DFT results

When ScMoSnN [P63mc] is calculated with PBEsol, the elastic constant C33 is 264.3 GPa, the elastic constant C44 is 90.42 GPa, the Poisson's ratio (Hill average) is 0.275, the longitudinal speed of sound in a polycrystal is 5.851 km/s, the transverse speed of sound in a polycrystal is 3.258 km/s and the elastic Debye temperature is 436.5 K.
When ZrTaAlC [P63mc] is calculated with PBEsol, the elastic constant C33 is 276.6 GPa, the elastic constant C44 is 130.5 GPa, the Poisson's ratio (Hill average) is 0.216, the longitudinal speed of sound in a polycrystal is 6.221 km/s, the transverse speed of sound in a polycrystal is 3.744 km/s and the elastic Debye temperature is 495.8 K.
When NaBaLaBr6 [P3] is calculated with HSE06, the elastic constant C33 is 41.35 GPa, the elastic constant C44 is 17.47 GPa, the Poisson's ratio (Hill average) is 0.303, the longitudinal speed of sound in a polycrystal is 3.140 km/s, the transverse speed of sound in a polycrystal is 1.669 km/s and the elastic Debye temperature is 176.8 K.
When Ca2RhPt3 [R-3m] is calculated with PBEsol, the elastic constant C33 is 261.4 GPa, the elastic constant C44 is 63.85 GPa, the Poisson's ratio (Hill average) is 0.293, the longitudinal speed of sound in a polycrystal is 4.585 km/s, the transverse speed of sound in a polycrystal is 2.482 km/s and the elastic Debye temperature is 314.7 K.
We ran r2SCAN on Na3WO3F3 [R3] and found that its elastic constant C33 is 73.19 GPa, its elastic constant C44 is 29.36 GPa, its Poisson's ratio (Hill average) is 0.276, its longitudinal speed of sound in a polycrystal is 4.448 km/s, its transverse speed of sound in a polycrystal is 2.475 km/s and its elastic Debye temperature is 347.4 K.
When HfNbCu [P4/nmm] is calculated with r2SCAN, the elastic constant C33 is 236.1 GPa, the elastic constant C44 is 57.06 GPa, the Poisson's ratio (Hill average) is 0.322, the longitudinal speed of sound in a polycrystal is 4.546 km/s, the transverse speed of sound in a polycrystal is 2.330 km/s and the elastic Debye temperature is 301.4 K.
We ran HSE06 on Ti4IrPt [P4/mmm] and found that its elastic constant C33 is 243.1 GPa, its elastic constant C44 is 123.9 GPa, its Poisson's ratio (Hill average) is 0.282, its longitudinal speed of sound in a polycrystal is 5.571 km/s, its transverse speed of sound in a polycrystal is 3.069 km/s and its elastic Debye temperature is 409.2 K.
We ran PBEsol on CsSrH2F [P4/mmm] and found that its elastic constant C33 is 96.69 GPa, its elastic constant C44 is 14.31 GPa, its Poisson's ratio (Hill average) is 0.230, its longitudinal speed of sound in a polycrystal is 3.687 km/s, its transverse speed of sound in a polycrystal is 2.183 km/s and its elastic Debye temperature is 257.9 K.
When Pb3SiO6 [R-3] is calculated with PBEsol, the elastic constant C33 is 252.7 GPa, the elastic constant C44 is 53.84 GPa, the Poisson's ratio (Hill average) is 0.336, the longitudinal speed of sound in a polycrystal is 4.476 km/s, the transverse speed of sound in a polycrystal is 2.225 km/s and the elastic Debye temperature is 320.3 K.
When MgTi4AlC2 [P-6m2] is calculated with PBEsol, the elastic constant C33 is 225.4 GPa, the elastic constant C44 is 10.73 GPa and the Poisson's ratio (Hill average) is 0.336.
We ran PBEsol on TaTiHf4Si4 [P4/m] and found that its elastic constant C33 is 237.3 GPa, its elastic constant C44 is 138.0 GPa, its highest zone-centre vibration of the computed cell is 447.9 cm⁻¹, its Poisson's ratio (Hill average) is 0.221, its longitudinal speed of sound in a polycrystal is 5.488 km/s and its transverse speed of sound in a polycrystal is 3.285 km/s.
When Pt8Sn [I4/mmm] is calculated with PBEsol, the elastic constant C33 is 321.6 GPa, the elastic constant C44 is 79.22 GPa, the Poisson's ratio (Hill average) is 0.386, the longitudinal speed of sound in a polycrystal is 4.173 km/s, the transverse speed of sound in a polycrystal is 1.797 km/s and the elastic Debye temperature is 242.8 K.
When Sc3In2Al2N7 [R-3m] is calculated with PBE0, the elastic constant C33 is 485.6 GPa, the elastic constant C44 is 137.2 GPa, the Poisson's ratio (Hill average) is 0.232, the longitudinal speed of sound in a polycrystal is 8.563 km/s, the transverse speed of sound in a polycrystal is 5.057 km/s and the elastic Debye temperature is 755.8 K.
We ran PBEsol on CaAuSb [P63mc] and found that its elastic constant C33 is 66.02 GPa, its elastic constant C44 is 39.44 GPa, its Poisson's ratio (Hill average) is 0.282, its longitudinal speed of sound in a polycrystal is 3.584 km/s, its transverse speed of sound in a polycrystal is 1.976 km/s and its elastic Debye temperature is 228.1 K.
When MgAg2PbS4 [P-42m] is calculated with PBEsol, the elastic constant C33 is 68.28 GPa, the elastic constant C44 is 20.17 GPa, the Poisson's ratio (Hill average) is 0.393, the longitudinal speed of sound in a polycrystal is 3.904 km/s, the transverse speed of sound in a polycrystal is 1.640 km/s and the elastic Debye temperature is 191.5 K.
We ran PBEsol on Mg2Pb3S5 [R-3m] and found that its elastic constant C33 is 110.9 GPa, its elastic constant C44 is 48.04 GPa, its Poisson's ratio (Hill average) is 0.278, its longitudinal speed of sound in a polycrystal is 4.246 km/s, its transverse speed of sound in a polycrystal is 2.354 km/s and its elastic Debye temperature is 277.2 K.
We ran LDA on ordered Cs1.5Li1.5Sb [R-3m] and found that its elastic constant C33 is 22.34 GPa, its elastic constant C44 is 7.58 GPa, its Poisson's ratio (Hill average) is 0.345, its longitudinal speed of sound in a polycrystal is 2.412 km/s, its transverse speed of sound in a polycrystal is 1.174 km/s and its elastic Debye temperature is 119.0 K.
We ran PBEsol on MgScCu2 [P63/mmc] and found that its elastic constant C33 is 163.7 GPa, its elastic constant C44 is 33.35 GPa, its Poisson's ratio (Hill average) is 0.320, its longitudinal speed of sound in a polycrystal is 5.196 km/s, its transverse speed of sound in a polycrystal is 2.673 km/s and its elastic Debye temperature is 352.0 K.
We ran PBEsol on ZrNi2Si2 [I4/mmm] (P = 2.5 GPa) and found that its elastic constant C33 is 308.4 GPa, its elastic constant C44 is 108.2 GPa, its Poisson's ratio (Hill average) is 0.298, its longitudinal speed of sound in a polycrystal is 6.921 km/s, its transverse speed of sound in a polycrystal is 3.713 km/s and its elastic Debye temperature is 521.7 K.
We ran PBEsol on Zr4GaSnN2 [P-6m2] and found that its elastic constant C33 is 257.6 GPa, its elastic constant C44 is 103.9 GPa, its Poisson's ratio (Hill average) is 0.262, its longitudinal speed of sound in a polycrystal is 6.073 km/s, its transverse speed of sound in a polycrystal is 3.446 km/s and its elastic Debye temperature is 450.0 K.
When Cd2Mg2S3Te [R3m] is calculated with PBEsol, the elastic constant C33 is 84.85 GPa, the elastic constant C44 is 13.40 GPa, the Poisson's ratio (Hill average) is 0.358, the longitudinal speed of sound in a polycrystal is 4.285 km/s, the transverse speed of sound in a polycrystal is 2.016 km/s and the elastic Debye temperature is 228.8 K.
When V2Ta3 [R-3m] is calculated with PBEsol, the elastic constant C33 is 274.2 GPa, the elastic constant C44 is 63.68 GPa, the Drude plasma energy (mean over directions) is 6.190 eV, the Drude plasma energy (in the basal plane) is 6.052 eV, the Drude plasma energy (along c) is 6.457 eV and the resistivity times mean free path, ρλ (mean over directions) is 5.698 10⁻¹⁶ Ω m².
When ZnLaPt2Al2 [P-3m1] is calculated with PBEsol, the elastic constant C33 is 128.2 GPa, the elastic constant C44 is 25.82 GPa, the Poisson's ratio (Hill average) is 0.368, the longitudinal speed of sound in a polycrystal is 4.024 km/s, the transverse speed of sound in a polycrystal is 1.840 km/s and the elastic Debye temperature is 233.1 K.
We ran PBEsol on Ga2AlAsSb2 [P3m1] and found that its elastic constant C33 is 114.5 GPa, its elastic constant C44 is 28.40 GPa, its Poisson's ratio (Hill average) is 0.262, its Vickers hardness (empirical estimate) is 4.790 GPa, its longitudinal speed of sound in a polycrystal is 4.434 km/s and its transverse speed of sound in a polycrystal is 2.518 km/s.
When Cs2InCl5 [I4mm] is calculated with PBEsol, the elastic constant C33 is 15.07 GPa, the elastic constant C44 is 4.51 GPa, the Poisson's ratio (Hill average) is 0.323, the longitudinal speed of sound in a polycrystal is 2.190 km/s, the transverse speed of sound in a polycrystal is 1.119 km/s and the elastic Debye temperature is 113.9 K.
We ran PBEsol on LiAlS2 [P-4m2] and found that its elastic constant C33 is 69.15 GPa, its elastic constant C44 is 20.60 GPa, its Poisson's ratio (Hill average) is 0.325, its longitudinal speed of sound in a polycrystal is 6.156 km/s, its transverse speed of sound in a polycrystal is 3.132 km/s and its elastic Debye temperature is 388.2 K.
When LuAuSi [P63mc] is calculated with HSE06, the elastic constant C33 is 125.0 GPa, the elastic constant C44 is 74.01 GPa, the Poisson's ratio (Hill average) is 0.270, the longitudinal speed of sound in a polycrystal is 4.089 km/s, the transverse speed of sound in a polycrystal is 2.297 km/s and the elastic Debye temperature is 283.7 K.
When Ba2Ag8ZnHg [P-6m2] is calculated with PBEsol, the elastic constant C33 is 117.4 GPa, the elastic constant C44 is 22.64 GPa, the Poisson's ratio (Hill average) is 0.346, the longitudinal speed of sound in a polycrystal is 3.361 km/s, the transverse speed of sound in a polycrystal is 1.630 km/s and the elastic Debye temperature is 194.9 K.
We ran PBEsol on NbCuB [P-62m] and found that its elastic constant C33 is 388.1 GPa, its elastic constant C44 is 194.3 GPa, its Poisson's ratio (Hill average) is 0.248, its longitudinal speed of sound in a polycrystal is 7.330 km/s, its transverse speed of sound in a polycrystal is 4.244 km/s and its elastic Debye temperature is 626.9 K.
When SrCuIn2Sn [I4mm] is calculated with PBEsol, the elastic constant C33 is 94.04 GPa, the elastic constant C44 is 30.87 GPa, the Drude plasma energy (mean over directions) is 4.683 eV, the Drude plasma energy (in the basal plane) is 5.342 eV, the Drude plasma energy (along c) is 2.953 eV and the resistivity times mean free path, ρλ (mean over directions) is 20.95 10⁻¹⁶ Ω m².
We ran PBEsol on ZrNiAuAl [P-3m1] and found that its elastic constant C33 is 261.6 GPa, its elastic constant C44 is 66.12 GPa, its Poisson's ratio (Hill average) is 0.307, its longitudinal speed of sound in a polycrystal is 5.105 km/s, its transverse speed of sound in a polycrystal is 2.691 km/s and its elastic Debye temperature is 353.9 K.
We ran PBEsol on La3RhAl3Sn2 [P-62m] and found that its elastic constant C33 is 141.9 GPa, its elastic constant C44 is 69.43 GPa, its Poisson's ratio (Hill average) is 0.247, its longitudinal speed of sound in a polycrystal is 4.573 km/s, its transverse speed of sound in a polycrystal is 2.650 km/s and its elastic Debye temperature is 304.0 K.